Eliashberg theory (on r2SCAN's linear response, with PBEsol's spin-orbit correction) run on YHf₂N₃ in P3̄m1 finished: coherence length without defects in r2SCAN, with any correction for spin-orbit coupling = 172 nm, product of λ and the phonons' mean square energy in r2SCAN, with any correction for spin-orbit coupling = 978 meV², logarithmic mean energy of the phonons that couple in r2SCAN, with any correction for spin-orbit coupling = 29.0 meV
r2SCAN+U run on Mg3Nb6O11 in P-3m1 finished: net moment = 0.0 μB/atom
r2SCAN+rVV10 run on (201)-oriented As₂TeS₂ surface in C2/m finished: ionization energy = 5.6 eV
r2SCAN+U run on MnAlGeO5 in Pnnm finished: bulk modulus = 126 GPa
HSE06 run on RuP₃ in P1̄ finished: calculated band gap = 2.0 eV
r²SCAN run on ordered Mg₀.₂₅Cd₀.₇₅S in P4̄3m finished: lattice thermal conductivity along a at 300 K by the Boltzmann equation in r2SCAN = 8.85 W/(m K), lattice thermal conductivity along b at 300 K by the Boltzmann equation in r2SCAN = 8.85 W/(m K), lattice thermal conductivity along c at 300 K by the Boltzmann equation in r2SCAN = 8.85 W/(m K), free path beyond which half of the heat is carried at 300 K by the Boltzmann equation in r2SCAN = 172.5 nm, mean lattice thermal conductivity with one isotope of each element at 300 K by the Boltzmann equation in r2SCAN = 9.16 W/(m K), share of the heat-carrying phonons' scattering that is by four-phonon collisions at 300 K by the Boltzmann equation in r2SCAN = 24.2 %
r2SCANh run on MgZn₂Se₃ in Cc finished: electronic permittivity = 5.32, lowest optical vibration at Γ = 56 cm⁻¹, highest vibration at Γ, with the longitudinal shift = 319 cm⁻¹
Boltzmann equation in r2SCAN+rVV10, with Ge's mass set to 28.1 run on Cu₂HgGeTe₂Se₂ in C2, temperature: 300, mass of: Ge, mass: 28.1 finished: mean width of the phonons, as a share of their frequency, at 300 K by the Boltzmann equation in r2SCAN, with one element's mass changed = 3.03 %, share of the lattice thermal conductivity that is tunnelling between modes at 300 K by the Boltzmann equation in r2SCAN, with one element's mass changed = 4.53 %, share of the heat-carrying phonons' scattering that is by four-phonon collisions at 300 K by the Boltzmann equation in r2SCAN, with one element's mass changed = 23.1 %, free path beyond which half of the heat is carried at 300 K by the Boltzmann equation in r2SCAN, with one element's mass changed = 62.2 nm
r²SCAN run on V5Ge in P42/mmc finished: energy of formation = -0.3 eV/atom
r2SCAN, with independent particles run on Na5Pd2Tl5 in C2/m finished: film's extinction coefficient k at 365 nm = 2.34, film's refractive index n at 365 nm = 1.07
r2SCAN+U run on CrZrSbO₆ in P4₂nm finished: shear modulus = 104 GPa, Young's modulus = 269 GPa
Boltzmann equation in the hybrid HSE06 run on La₄Ti₃O₁₂ in R3̄ finished: share of the lattice thermal conductivity that is tunnelling between modes at 300 K by the Boltzmann equation in HSE06 = 26.52 %, ratio of the best direction's lattice thermal conductivity to the worst's at 300 K by the Boltzmann equation in HSE06 = 1.11, lattice thermal conductivity in its worst direction at 300 K by the Boltzmann equation in HSE06 = 2.40 W/(m K), mean width of the phonons, as a share of their frequency, at 300 K by the Boltzmann equation in HSE06 = 3.57 %, mean lattice thermal conductivity in HSE06 at 300 K = 2.58 W/(m K)
HSE06 run on potassium barium orthophosphate in Pnma finished: calculated band gap = 6.9 eV
G0W0@r2SCAN run on Au2InGa2 in P63/mmc finished: lifetime of electrons at 2 eV by G0W0 = 13.8 fs, inelastic mean free path of electrons at 2 eV by G0W0 = 14.2 nm, inelastic mean free path of electrons at 5 eV by G0W0 = 2.8 nm, lifetime of holes at 2 eV by G0W0 = 8.3 fs, inelastic mean free path of holes at 2 eV by G0W0 = 7.9 nm
Boltzmann equation in the hybrid HSE06 run on BaCaCrF₇ in P2₁/c finished: share of the lattice thermal conductivity that is tunnelling between modes at 300 K by the Boltzmann equation in HSE06 = 48.00 %, mean width of the phonons, as a share of their frequency, at 300 K by the Boltzmann equation in HSE06 = 5.20 %
a learned potential, harmonic, on a structure that the potential relaxed and DFT didn't run on BaMg₃Hg₂ in C2/m finished: lowest optical phonon at Γ (negative if imaginary) by a learned potential = 35 cm⁻¹, highest phonon at Γ without the LO shift by a learned potential = 262 cm⁻¹, lowest phonon among the waves that double the cell (negative if imaginary) by a learned potential = 19 cm⁻¹, most imaginary phonon (negative, or 0 if there is none) by a learned potential = 0 cm⁻¹, top of the phonon spectrum by a learned potential = 269 cm⁻¹, mean phonon frequency by a learned potential = 120 cm⁻¹